Calculated properties

α-cristobalite SiO₂(101) with single silanols (one OH per surface Si) at 4.9 per nm², reaction O-H* + CoCp(CO)2 → O-Co(CO)2* + CpH (first ligand exchange), 1.63 nm² cell by transition-state theory on HSE06-D3(BJ)//r2SCAN+rVV10 (remark: r2SCAN+rVV10 missed its lab check on barriers; a spin crossing wasn't calculated) -> base-10 logarithm of the rate constant (s⁻¹) at 100 °C, with the adsorbed state as the initial state -13.5, base-10 logarithm of the rate constant (s⁻¹) at 200 °C, with the adsorbed state as the initial state -8.0, base-10 logarithm of the rate constant (s⁻¹) at 300 °C, with the adsorbed state as the initial state -4.5, base-10 logarithm of the rate constant (s⁻¹) at 400 °C, with the adsorbed state as the initial state -2.0
2×1-reconstructed Si(100) with each dimer atom terminated by one H, reaction Si-H* + SbCl3 → Si-SbCl2* + HCl (ligand exchange on a hydrogen-ended surface), 1.18 nm² cell by transition-state theory on ωB97M-V//r2SCAN+rVV10 with a CCSD(T) cluster correction (remark: not checked against measurements; a lower path may exist) -> base-10 logarithm of the rate constant (s⁻¹) at 300 °C, with the adsorbed state as the initial state -5.8, base-10 logarithm of the rate constant (s⁻¹) at 400 °C, with the adsorbed state as the initial state -3.0
clean Ge(001)-(2×1) surface, reaction AlCl3(g) → AlCl2* + Cl* (dissociative adsorption; the two halves go to the two atoms of one dimer) at whichever two nearby dimer atoms give the lowest path (bare Ge and bare Ge), 2.56 nm² cell by transition-state theory on RPBE//r2SCAN+rVV10 (remark: r2SCAN+rVV10 missed its lab check on barriers; the saddle may be that of another motion) -> base-10 logarithm of the rate constant (s⁻¹) at 300 °C, with the adsorbed state as the initial state 8.9, base-10 logarithm of the rate constant (s⁻¹) at 400 °C, with the adsorbed state as the initial state 9.5, base-10 logarithm of the rate constant (s⁻¹) at 500 °C, with the adsorbed state as the initial state 9.9
β-phase Si₃N₄(0001) at coverages of 6.0 NH₂ nm⁻² and 6.0 NH nm⁻², reaction N-H* + Al(NMe2)3 → N-Al(NMe2)2* + HNMe2 (first ligand exchange), 1.50 nm² cell by transition-state theory on rev-vdW-DF2//r2SCAN+rVV10 (remark: r2SCAN+rVV10 missed its lab check on barriers; the products lie above the transition state) -> log_10 k(100 °C) for barrier crossing by the adsorbed reactant (k in s⁻¹) 6.3, log_10 k(200 °C) for barrier crossing by the adsorbed reactant (k in s⁻¹) 7.5, log_10 k(300 °C) for barrier crossing by the adsorbed reactant (k in s⁻¹) 8.4, log_10 k(400 °C) for barrier crossing by the adsorbed reactant (k in s⁻¹) 9.0